DFT results

PET-OMat-S (machine-learned potential) predicts that ordered W0.5Mo0.5N (No. 58) (+1.6% equibiaxial strain in (001), other strain components zero) has an elastic strain energy of 13.38 meV/atom and a direction-averaged in-plane stress σ_ip (positive for tension) of 12.78 GPa.

DFT (PBEsol) gives ScAlN2 (P4/mmm) (+1.2% biaxial strain in the (100) plane) an elastic strain energy of 4.535 meV/atom and a direction-averaged in-plane stress σ_ip (positive for tension) of 6.204 GPa.

PET-OMAD-S (machine-learned potential) predicts that cobalt diarsenide (No. 58) (under uniaxial strain of -1% in the [100] direction) has an elastic strain energy of 0.718 meV/atom and a tension-positive uniaxial stress of -1.510 GPa.

SevenNet-0+D3(BJ) (machine-learned potential) gives corundum-type dirhodium trioxide (+1.6% equibiaxial strain in (0001), other strain components zero) an elastic strain energy of 8.239 meV/atom and a direction-averaged in-plane stress σ_ip (positive for tension) of 7.242 GPa.